Simulation summary

DFT-r2SCAN run on ordered Sn0.5Ge0.5O2 (Cmmm) finished: phonon free energy at 50 K = 76 meV atom⁻¹, phonon free energy at 100 K = 76 meV atom⁻¹, phonon free energy at 200 K = 69 meV atom⁻¹, phonon free energy at 298 K = 56 meV atom⁻¹, phonon free energy at 600 K = -18 meV atom⁻¹, phonon free energy at 1000 K = -170 meV atom⁻¹
HSE06 with spin–orbit coupling run on SrGeOSe2 (P212121), holes finished: Seebeck coefficient at 900 K and a carrier concentration of 1e+18 cm⁻³ = 712 uV/K, Seebeck coefficient at 900 K and a carrier concentration of 1e+19 cm⁻³ = 514 uV/K, Seebeck coefficient at 900 K and a carrier concentration of 1e+20 cm⁻³ = 320 uV/K, Seebeck coefficient at 900 K and a carrier concentration of 1e+21 cm⁻³ = 153 uV/K
r²SCAN with spin–orbit coupling run on Cu2ZnGeTe4 (I-42m), valence-band holes (remark: The undoped crystal's own electrons and holes change the coefficient by 10 μV/K or more up to 10²⁰ per cm³ at 300 K, up to 10²⁰ at 600 K and up to 10²⁰ at 900 K, and the second set's often at heavier doping and lower temperature too. Those values, of which some even have their sign reversed, hang on the overlap, and on giving electrons and holes the same relaxation time. r2SCAN can close a real gap. HSE06 gives these bands a gap of 0.22 eV) finished: Seebeck coefficient at 600 K and a carrier concentration of 1e+18 cm⁻³ = -7 uV/K, Seebeck coefficient at 600 K and a carrier concentration of 1e+19 cm⁻³ = -4 uV/K, Seebeck coefficient at 600 K and a carrier concentration of 1e+20 cm⁻³ = 32 uV/K, Seebeck coefficient at 600 K and a carrier concentration of 1e+21 cm⁻³ = 66 uV/K
r²SCAN and r²SCAN+rVV10 run on ordered Mg0.2Hg0.8S (I-4m2) finished: max. polar LO freq. = 368 1/cm
DFT-r2SCAN run on Cs2LiPO4 (Cmc21), at 300 K finished: cubic anharmonic force as a percentage of the harmonic force at classical thermal displacements = 16, four-phonon scattering as a percentage of all scattering of heat-carrying phonons = 17, coherence contribution to lattice thermal conductivity in percent = 15
DFT-r2SCAN run on Zn5SeS4 (I-4m2), at 600 K finished: cubic anharmonic force as a percentage of the harmonic force at classical thermal displacements = 29, four-phonon scattering as a percentage of all scattering of heat-carrying phonons = 25, coherence contribution to lattice thermal conductivity in percent = 3
r²SCAN with spin–orbit coupling run on ordered Mg0.5Hg0.5Se0.5S0.5 (R3m), valence-band holes (remark: The undoped crystal's own electrons and holes change the coefficient by 10 μV/K or more up to 10¹⁸ per cm³ at 900 K, and the second set's often at heavier doping and lower temperature too. Those values hang on the gap, and on giving electrons and holes the same relaxation time. r2SCAN usually makes a gap too narrow. HSE06 gives these bands a gap of 1.12 eV) finished: Seebeck coefficient at 300 K and a carrier concentration of 1e+18 cm⁻³ = 456 uV/K, Seebeck coefficient at 300 K and a carrier concentration of 1e+19 cm⁻³ = 267 uV/K, Seebeck coefficient at 300 K and a carrier concentration of 1e+20 cm⁻³ = 125 uV/K, Seebeck coefficient at 300 K and a carrier concentration of 1e+21 cm⁻³ = 52 uV/K
r²SCAN with spin–orbit coupling run on PbFCl-type zirconium oxide sulfide, valence-band holes finished: (S²σ/τ)_max at T = 300 K = 7.0 ×10¹⁰ W/(m K² s), (S²σ/τ)_max at T = 600 K = 20 ×10¹⁰ W/(m K² s), (S²σ/τ)_max at T = 900 K = 34 ×10¹⁰ W/(m K² s)
DFT-r2SCAN run on MnRh2S4 (Fd-3m), 300 K finished: phononic part of the thermal conductivity = 29 W/mK, κ_lat without phonon-isotope scattering = 29 W/mK, κL at 100 nm grain size = 9.9 W/mK, lattice thermal diffusivity (D_lat) = 14 mm²/s, constant-volume volumetric heat capacity ρc_v = 2.03 MJ/(m³ K), heat-capacity-weighted anharmonic phonon linewidth as a percentage of frequency = 0.53
DFT-HSE06 run on tetradymite-type Bi2TeSe2, Se(3d5/2) photoemission peak finished: binding energy with respect to the top of the valence band = 52.32 eV
DFT-r2SCAN run on Ti3W (Fm-3m), 300 K finished: median mean free path of heat carriers = 8.6 nm, median group velocity of heat-carrying phonons = 2.1 km s⁻¹, median lifetime of heat-carrying phonons = 5.2 ps
r²SCAN with spin–orbit coupling run on BOS (P1), valence-band holes (remark: The undoped crystal's own electrons and holes change the coefficient by 10 μV/K or more up to 10¹⁸ per cm³ at 900 K, and the second set's often at heavier doping and lower temperature too. Those values hang on the gap, and on giving electrons and holes the same relaxation time. r2SCAN usually makes a gap too narrow. HSE06 gives these bands a gap of 2.17 eV) finished: (S²σ/τ)_max at T = 300 K = 4.5 ×10¹⁰ W/(m K² s), (S²σ/τ)_max at T = 600 K = 13 ×10¹⁰ W/(m K² s), (S²σ/τ)_max at T = 900 K = 23 ×10¹⁰ W/(m K² s)
DFT-r2SCAN run on Te2SO7 (Pmn21) finished: refractive index for polarisation parallel to the a-axis = 2.061, refractive index nb (E ∥ b) = 1.987, refractive index for light polarized along the c axis = 2.027
HSE06 with spin–orbit coupling run on MgAl10O16 (R3m), conduction-band electrons finished: (S²σ/τ)_max at T = 300 K = 2.6 ×10¹⁰ W/(m K² s), (S²σ/τ)_max at T = 600 K = 7.2 ×10¹⁰ W/(m K² s), (S²σ/τ)_max at T = 900 K = 13 ×10¹⁰ W/(m K² s)
DFT-r2SCAN run on NiSbF (Pmmn) (remark: has imaginary modes) finished: minimum phonon frequency (negative if imaginary) = -38 1/cm, largest phonon frequency in the Brillouin zone = 395 1/cm
HSE06 with spin–orbit coupling run on Ba2YGaTe5 (Cmc2_1) finished: electrical conductivity per relaxation time σ/τ of the undoped material at 600 K = 0.0012 ×10¹⁸ per Ω m s, electrical conductivity per relaxation time σ/τ of the undoped material at 900 K = 0.032 ×10¹⁸ per Ω m s